Sr2SiO4 (P21/m) / r2SCAN shifted to the HSE06 gap / n(0) 1.72 / optical dielectric constant 2.97 / n at 589 nm 1.74 / static electronic birefringence 0.022 / birefringence Δn at 589 nm 0.022 / Abbe number 58 [measured: Sr2SiO4 (phase not stated): refractive index 1.7275 (at 589 nm, least principal value)]
La2Rh6SnB (R-3m) / r²SCAN / R at λ = 450 nm 49 % / R at λ = 550 nm 57 % / R at λ = 633 nm 63 % / R at λ = 650 nm 63 %